At the r²SCAN level, Sn2Ge3Si3 (space group Pm) (ε_biax = -1.2% in the (001) plane) shows an energy relative to the unstrained cell of 3.676 meV/atom and a mean in-plane stress, positive in tension of -1.965 GPa.
At the vdW-DF level, BN (space group P-6m2) (+1.5% biaxial strain in the (0001) plane) shows an energy relative to the unstrained cell of 12.75 meV/atom and a mean in-plane stress, positive in tension of 13.78 GPa.
According to SCAN, galena (PbS) (space group Fm-3m) (+3.6% uniaxial strain along [111]) has an energy relative to the unstrained cell of 5.833 meV/atom and a uniaxial stress, positive in tension of 2.117 GPa.
At the Vashishta (force field) level, WZ indium(III) phosphide (uniaxially strained by +1.2% along [0001]) shows an energy relative to the unstrained cell of 1.205 meV/atom and a uniaxial stress, positive in tension of 1.279 GPa.
At the PET-OMAD-S (machine-learned potential) level, GaVC2 (space group P3m1) (ε_biax = +1% in the (0001) plane) shows an energy relative to the unstrained cell of 2.197 meV/atom and a mean in-plane stress, positive in tension of 2.926 GPa.
At the PET-OMAD-S+D3(BJ) (machine-learned potential) level, In2Al3P5 (space group Imm2) ((100) plane strained biaxially by +2%, remaining dimensions unchanged) shows an energy relative to the unstrained cell of 9.785 meV/atom and a mean in-plane stress, positive in tension of 3.485 GPa.
At the PET-OMat-S (machine-learned potential) level, ZrVC2 (space group C2/m) (uniaxially strained by +1.6% along [100]) shows an energy relative to the unstrained cell of 2.945 meV/atom and a uniaxial stress, positive in tension of 5.309 GPa.
According to GFN1-xTB (tight binding), Ge13Si3 (space group Cm) (uniaxially strained by -1% along [010]) has an energy relative to the unstrained cell of 0.755 meV/atom and a uniaxial stress, positive in tension of -1.013 GPa.
At the PBEsol level, CdHgTe2 (space group R3m) (uniaxially strained by -0.5% along [1-100]) shows an energy relative to the unstrained cell of 0.111 meV/atom and a uniaxial stress, positive in tension of -0.184 GPa.
According to Stillinger-Weber (force field), Zn3SSeTe (space group Cm) (uniaxially strained by -1.6% along [010]) has an energy relative to the unstrained cell of 2.070 meV/atom and a uniaxial stress, positive in tension of -1.786 GPa.
At the MACE-MPA-0 (machine-learned potential) level, cubic perovskite BZO ((001) plane strained biaxially by +4.5%, remaining dimensions unchanged) shows an energy relative to the unstrained cell of 61.10 meV/atom and a mean in-plane stress, positive in tension of 12.54 GPa.
At the GFN1-xTB (tight binding) level, platinum(IV) sulfide (space group P-3m1) (ε_biax = +2% in the (0001) plane) shows an energy relative to the unstrained cell of 2.146 meV/atom and a mean in-plane stress, positive in tension of 1.356 GPa.
At the PBEsol level, LaYPt4Ga4 (space group P4mm) (ε_biax = +1% in the (001) plane) shows an energy relative to the unstrained cell of 1.558 meV/atom and a mean in-plane stress, positive in tension of 0.811 GPa.
According to MS2, CaMg2Sb2 (space group P-3m1) (-0.75% biaxial strain in the (0001) plane) has an energy relative to the unstrained cell of 0.933 meV/atom and a mean in-plane stress, positive in tension of -0.753 GPa.
At the CHGNet 0.3.0 (machine-learned potential) level, TiO2(B) (space group C2/m) (+3.6% uniaxial strain along [001]) shows an energy relative to the unstrained cell of 6.820 meV/atom and a uniaxial stress, positive in tension of 4.721 GPa.
According to r²SCAN, GeSi5 (space group I-4m2) (ε_biax = -1.5% in the (001) plane) has an energy relative to the unstrained cell of 5.336 meV/atom and a mean in-plane stress, positive in tension of -2.823 GPa.
According to r²SCAN, ZrSi2O6 (space group C222) ((001) plane strained biaxially by +3.6%, remaining dimensions unchanged) has an energy relative to the unstrained cell of 29.19 meV/atom and a mean in-plane stress, positive in tension of 7.638 GPa.
At the PET-OMat-S+D3(BJ) (machine-learned potential) level, InAl2N3 (space group Cm) (ε_biax = +1.6% in the (100) plane) shows an energy relative to the unstrained cell of 5.994 meV/atom and a mean in-plane stress, positive in tension of 4.880 GPa.
According to PBE+D3(BJ), Sn4S3SeTe4 (space group P3m1) (+5.4% shear deformation between [11-20] and [1-100]) has an energy relative to the unstrained cell of 3.393 meV/atom and a shear stress of 0.671 GPa.
According to PBE+D3(BJ), wurtzite ZnO (space group P63mc) (+1.5% biaxial strain in the (0001) plane, other dimensions held) has an energy relative to the unstrained cell of 4.564 meV/atom and a mean in-plane stress, positive in tension of 4.339 GPa.
At the PBEsol level, InGa4Sb5 (space group R3m) (-1% uniaxial strain along [0001]) shows an energy relative to the unstrained cell of 0.838 meV/atom and a uniaxial stress, positive in tension of -0.796 GPa.
According to EAM (force field), WMo (space group Cmme) (ε_biax = +0.8% in the (001) plane) has an energy relative to the unstrained cell of 3.099 meV/atom and a mean in-plane stress, positive in tension of 3.889 GPa.
According to PBEsol, a two-dimensional (2D) nanosheet of Hf4Se3S5 (under an in-plane biaxial strain of +1.2%) has an energy relative to the unstrained cell of 2.521 meV/atom and a mean in-plane stress, positive in tension of 1.082 N/m.
According to MACE-MPA-0 (machine-learned potential), chalcopyrite MgSiP2 (space group I-42d) (-0.8% uniaxial strain along [001]) has an energy relative to the unstrained cell of 0.152 meV/atom and a uniaxial stress, positive in tension of -0.281 GPa.